First-principles data

At the PET-MAD-S 1.6 (machine-learned potential) level, hexagonal close-packed metallic silver (+1% biaxial strain in the (0001) plane) shows a strain energy of 1.625 meV per atom and an average in-plane normal stress (+ tensile, − compressive) of 1.444 GPa.